Calculated properties

Within DFT-HSE06, a (110)-oriented intermetallic HfPt2 surface (space group I4/mmm) (film thickness 12.1 Å) is found to have a calculated bandgap energy of 0.00 eV.
Within DFT-HSE06, intermetallic KZn4Bi3 (space group R-3m) is found to have a calculated bandgap energy of 0.00 eV.
Within DFT-PBEsol, the (010) surface of LaPdCuSn2 (space group P21/m) (8.9 Å film) is found to have a calculated bandgap energy of 0.00 eV.
A (110)-oriented surface of cesium uranium gold telluride (CsUAuTe3) (space group Cmcm) (film thickness 12.5 Å) was studied in DFT (LDA), where its calculated bandgap energy equals 0.00 eV.
Within r2SCAN+SOC, Mg2Zn3SSe4 (space group Cm) is found to have a calculated bandgap energy of 2.31 eV.
A (110)-oriented surface of magnesium zinc telluride (MgZnTe2) (space group I-42d) (film thickness 20.0 Å) was studied in DFT-r2SCAN, where its calculated bandgap energy equals 2.56 eV.
In the lab, bulk SnO2 (P42/mnm) shows a band gap of 3.5 eV (approximate). Within HISS, a (001)-oriented surface of stannic oxide (SnO2) (space group Pnma) (film thickness 11.3 Å) is found to have a calculated bandgap energy of 3.99 eV.
Within DFT-r2SCAN, silver gold indium oxide (AgAuIn2O4) (space group P2/m) is found to have a calculated bandgap energy of 0.70 eV.